First-principles data

Q: What does ωB97M-V//ωB97X-D3(BJ) give for the gas-phase dissociative ionization e⁻ + SiFBrI → SiBrI + F⁺ + 2 e⁻ (remark: not checked against measurements)?
A: The thermochemical threshold energy at 0 K is 21.99 eV.

Q: What does ωB97M-V//ωB97X-D3(BJ) give for the gas-phase dissociative electron attachment e⁻ + AlH2(SiH3) → AlH(SiH3) + H⁻ (remark: not checked against measurements)?
A: The thermochemical threshold energy at 0 K is 2.78 eV.

Q: What does r2SCAN-D4//ωB97X-D3(BJ) give for the gas-phase dissociative electron attachment e⁻ + InCl2(StBu) → InCl2 + StBu⁻ (remark: not checked against measurements)?
A: The thermochemical threshold energy at 0 K is 0.82 eV.

Task: estimate the PBE0-D3(BJ)//ωB97X-D3(BJ) result for the dissociative ionization channel e⁻ + Ir(SiH₃)(CO)₂ → Ir(SiH₃)(CO)⁺ + CO + 2e⁻ (gas phase, rearranged cation) (remark: not checked against measurements).
Answer: thermochemical threshold energy at 0 K 9.80 eV

Q: What does r2SCAN-D4//ωB97X-D3(BJ) give for the gas-phase dissociative ionization e⁻ + GaMe2(O2CH) → GaMe(O2CH)⁺ + CH3 + 2 e⁻ (remark: not checked against measurements)?
A: The thermochemical threshold energy at 0 K is 9.88 eV.

Q: What does CCSD(T)//ωB97X-D3(BJ) give for the Ta(OH)⁺ + Cl + 2e⁻ channel in electron ionization of gaseous TaCl(OH) (remark: not checked against measurements; a ground state's spin is unsure)?
A: The thermochemical threshold energy at 0 K is 12.01 eV.

Task: estimate the PBE0-D3(BJ)//ωB97X-D3(BJ) result for the gas-phase ion-pair formation e⁻ + AlMe(nBu) → Al(nBu)⁺ + CH3⁻ + e⁻ (remark: not checked against measurements).
Answer: thermochemical threshold energy at 0 K 9.10 eV

Task: estimate the ωB97M-V//ωB97X-D3(BJ) result for the gas-phase dissociative electron attachment e⁻ + Ir(C5Me5) → Ir + C5Me5⁻ (remark: not checked against measurements; includes a large, rough spin-orbit shift; a ground state's spin is unsure).
Answer: thermochemical threshold energy at 0 K 1.71 eV

Task: estimate the B2GP-PLYP-D3(BJ)//ωB97X-D3(BJ) result for the gas-phase dissociative ionization e⁻ + TaCl4(OSiMe3) → TaCl4⁺ + OSiMe3 + 2 e⁻ (remark: not checked against measurements).
Answer: thermochemical threshold energy at 0 K 12.21 eV

Q: What does B2GP-PLYP-D3(BJ)//ωB97X-D3(BJ) give for the dissociation of an isolated InF₃(CO) molecule into InF₂(CO) and F⁻ upon capture of a free electron (remark: not checked against measurements)?
A: The thermochemical threshold energy at 0 K is 1.22 eV.

Task: estimate the ωB97M-V//ωB97X-D3(BJ) result for O atom elimination from ReO₃H upon gas-phase electron capture to leave the ReO₂H⁻ anion (remark: not checked against measurements).
Answer: thermochemical threshold energy at 0 K 3.89 eV

Q: What does CCSD(T)//ωB97X-D3(BJ) give for the gas-phase dissociative ionization e⁻ + NiCpH → NiCp + H⁺ + 2 e⁻ (remark: not checked against measurements)?
A: The thermochemical threshold energy at 0 K is 16.36 eV.